First-principles data

α-cristobalite SiO₂(101) with a single-silanol density of 4.9 nm⁻², band of the antisymmetric N-C stretch of CH3 bonded to N (mixed with the rock of CH3 bonded to N; the 2nd highest in wavenumber of 3 such; one mode per cell) at the reacting site after the step Hf-O-H* + SiH(NMe2)3 → Hf-O-SiH(NMe2)2* + HNMe2 (earlier: HfCl4 binds at O-H and loses Cl as HCl, then H2O replaces the grafted group's Cl with OH, releasing HCl (three times)), computational cell 1.6 nm² in area
functional: r2SCAN+rVV10
remark: such values missed their lab check in r2SCAN+rVV10; the product may have lower forms
harmonic wavenumber: 1140 1/cm